Calculated properties

SevenNet-l3i5 (machine-learned potential) gives rhombohedral ordered CdHf0.5Ti0.5O3 in #146 a bulk modulus of 155 GPa. MACE-MPA-0 (machine-learned potential) gives tetragonal TiTaNbC3 in #107 a bulk modulus of 323 GPa. MACE-MPA-0 (machine-learned potential) gives corundum-type In2O3 in R-3c a bulk modulus of 152 GPa. Experimentally, it has a bulk modulus of 215.1 GPa (hexagonal). Stillinger-Weber (force field) predicts that monoclinic ordered Zn0.5Cd0.5S0.5Se0.375Te0.125 in #6 has a bulk modulus of 69 GPa. SevenNet-l3i5+D3(BJ) (machine-learned potential) predicts that monoclinic In3AlGa2S2Se4 in #8 has a bulk modulus of 28 GPa. PET-MAD-S 1.6 (machine-learned potential) gives trigonal copper indium telluride in #156 a bulk modulus of 45 GPa. In experiments on CuInTe2 (chalcopyrite, I-42d), the bulk modulus is 36 GPa. MACE-MPA-0 (machine-learned potential) gives NbW2Mo3 in Amm2 a bulk modulus of 322 GPa. PET-OMat-S (machine-learned potential) predicts that trigonal CrGeTe2 in #164 has a bulk modulus of 53 GPa. SevenNet-l3i5 (machine-learned potential) predicts that tetragonal ordered ZnSe0.5Te0.25S0.25 in #121 has a bulk modulus of 58 GPa. MACE-MPA-0 (machine-learned potential) gives tetragonal Na6SbPS8 in #81 a bulk modulus of 22 GPa. MACE-MPA-0+D3(BJ) (machine-learned potential) gives rhombohedral ScGaO3 in #155 a bulk modulus of 185 GPa. MACE-MPA-0 (machine-learned potential) predicts that monoclinic NbMnGe4 in #12 has a bulk modulus of 91 GPa. PET-OMat-S (machine-learned potential) predicts that monoclinic Cs4SnPb3I12 in #6 has a bulk modulus of 9 GPa. PET-MAD-S 1.6 (machine-learned potential) predicts that cubic ordered Sn0.5Si0.5 in #216 has a bulk modulus of 58 GPa. GGA-PBEsol gives cubic selenium in #221 a bulk modulus of 83 GPa. Experiment gives Se (phase not stated) a bulk modulus of 9.1 GPa (measurement temperature between 1 and 300 K). GGA-PBEsol predicts that trigonal B6PN5 in #157 has a bulk modulus of 319 GPa. MACE-MPA-0 (machine-learned potential) gives trigonal Eu3Zn6AsP5 in #157 a bulk modulus of 65 GPa. GGA-PBEsol gives rhombohedral Cu3AgO2 in #166 a bulk modulus of 88 GPa. MACE-MPA-0 (machine-learned potential) predicts that rhombohedral YLuO3 in #161 has a bulk modulus of 146 GPa. MACE-MPA-0 (machine-learned potential) predicts that orthorhombic Fe2CoAu in #47 (remark: doubtful: it relaxed to a cell whose proportions differ from the given one's by over 8%) has a bulk modulus of 156 GPa. PET-OMAD-S (machine-learned potential) gives tetragonal In3Sn in #139 a bulk modulus of 44 GPa. GGA-PBEsol gives monoclinic ordered BeCd0.5Zn0.5Te2 in #8 a bulk modulus of 52 GPa. PET-OMAD-S+D3(BJ) (machine-learned potential) gives monoclinic Bi5Sb3Te3Se3 in #8 a bulk modulus of 50 GPa. MEAM (force field) gives orthorhombic Fe3Co2Ni in #65 (remark: doubtful: it relaxed to a cell whose proportions differ from the given one's by over 8%) a bulk modulus of 204 GPa. PET-OMAD-S+D3(BJ) (machine-learned potential) gives monoclinic ordered GeAs0.5P0.5 in #8 a bulk modulus of 52 GPa. GGA-PBE gives CuAlHf2O6 in R3 a bulk modulus of 169 GPa. SevenNet-0 (machine-learned potential) predicts that monoclinic IrPd2NiGe2 in #11 has a bulk modulus of 143 GPa. MACE-MPA-0 (machine-learned potential) predicts that monoclinic VCrPt4 in #12 (remark: not the ground state) has a bulk modulus of 222 GPa. PBE+D3(BJ) gives TlInTe5 in I-4 a bulk modulus of 22 GPa. r²SCAN gives trigonal Ga3AlIn2N6 in #157 a bulk modulus of 176 GPa. PET-OMat-S (machine-learned potential) gives monoclinic Fe5Co2Ni3 in #10 a bulk modulus of 157 GPa. GGA-PBEsol predicts that monoclinic yttrium niobate in #13 has a bulk modulus of 161 GPa.